Calculated properties

compound & symmetry & theory & energy position of the first unoccupied 4f state from r²SCAN+U [eV] & energy position of the topmost occupied 4f state from r²SCAN+U [eV] \\
\hline
Eu$_3$BrCl$_5$ & P3m1, trigonal & r²SCAN+U, with Eu²⁺ and U = 5 eV & 11.8 & 1.5 \\
Eu$_3$Br$_5$Cl & Imm2, orthorhombic & r²SCAN+U, with Eu²⁺ and U = 5 eV & 11.2 & 0.8 \\
PbEu$_3$Se$_4$ & Pmmm, orthorhombic & r²SCAN+U, with Eu²⁺ and U = 5 eV & 10.1 & -0.2 \\
Eu$_2$PO$_3$N & Cmc2$_1$, orthorhombic & r²SCAN+U, with Eu²⁺ and U = 5 eV & 11.4 & 1.3 \\
EuGaHF$_4$ & P4/nmm, tetragonal & r²SCAN+U, with Eu²⁺ and U = 5 eV & 14.2 & 3.2 \\
europium(II) orthophosphate & P$\bar{3}$, trigonal & r²SCAN+U, with Eu²⁺ and U = 5 eV & 12.8 & 2.4 \\
hexagonal potassium lanthanum europium fluoride KLaEuF6 & P-6 & r²SCAN+U, with Eu²⁺ and U = 5 eV & 15.5 & 4.4 \\
SrEu$_2$Cl$_6$ & P$\bar{3}$m1, trigonal & r²SCAN+U, with Eu²⁺ and U = 5 eV & 11.9 & 1.7 \\